DFT results

rSCAN run on GaAlN2 [#156], neutral Ga self-interstitial, 36 atoms/cell (remark: doubtful) finished: total spin moment m_s of the cell = 0.480 Bohr magnetons, largest single-site spin moment (m_max) = 0.084 Bohr magnetons
DFT-r2SCAN run on CaFeSi2O6 [#15], N-on-O substitution (site 1 of 3), 8.33% N-doped finished: total spin moment m_s of the cell = 9.001 Bohr magnetons, largest single-site spin moment (m_max) = 3.908 Bohr magnetons
DFT-PBE run on hafnium dioxide [#137], La-on-Hf substitution, 1/8 substitution finished: total spin moment m_s of the cell = 1 Bohr magnetons, largest single-site spin moment (m_max) = 0.092 Bohr magnetons
DFT-PBE run on Na2LiRh3O6 [#12], P-on-O substitution (site 2 of 2), 1/18 substitution finished: total spin moment m_s of the cell = 0.999 Bohr magnetons, largest single-site spin moment (m_max) = 0.123 Bohr magnetons
PBE+D3(BJ) run on GeSi3O8 [#12], N-on-O substitution (site 1 of 3), 6.25% N-doped finished: total spin moment m_s of the cell = 1 Bohr magnetons, largest single-site spin moment (m_max) = 0.289 Bohr magnetons
DFT-PBEsol run on CsBe2BO3F2 [#155], Ge-on-B substitution, 1/4 substitution finished: total spin moment m_s of the cell = 1 Bohr magnetons, largest single-site spin moment (m_max) = 0.308 Bohr magnetons
DFT-PBE run on InGa3N4 [Pc], C substituting for N (site 4 of 4), 6.25% C (remark: doubtful) finished: total spin moment m_s of the cell = 0.386 Bohr magnetons, largest single-site spin moment (m_max) = 0.075 Bohr magnetons
DFT (LDA) run on Zn3In2S6 [#156], neutral Zn vacancy (site 3 of 3), 33 atoms/cell (remark: doubtful: the moment doesn't fit the electron count, so bands are partly filled on this k-mesh) finished: total spin moment m_s of the cell = 0.808 Bohr magnetons, largest single-site spin moment (m_max) = 0.082 Bohr magnetons
PBE+D3 run on Mg6O5S [P2/m], neutral Mg vacancy (site 2 of 4), 24-atom cell (remark: doubtful: the moment doesn't fit the electron count, so bands are partly filled on this k-mesh) finished: total spin moment m_s of the cell = 0.876 Bohr magnetons, largest single-site spin moment (m_max) = 0.357 Bohr magnetons
DFT (LDA) run on Ti2N2ClBr [#25], Te-on-Br substitution, 1/4 substitution (remark: doubtful) finished: total spin moment m_s of the cell = 0.499 Bohr magnetons, largest single-site spin moment (m_max) = 0.142 Bohr magnetons
DFT-PBEsol run on In2GaP3 [#156], neutral P self-interstitial, 24 atoms/cell (remark: doubtful) finished: total spin moment m_s of the cell = 0.111 Bohr magnetons, largest single-site spin moment (m_max) = 0.017 Bohr magnetons
LAK run on Cd2TiSnO6 [#146], neutral Cd vacancy (site 1 of 2), 40 atoms/cell finished: total spin moment m_s of the cell = 2 Bohr magnetons, largest single-site spin moment (m_max) = 0.377 Bohr magnetons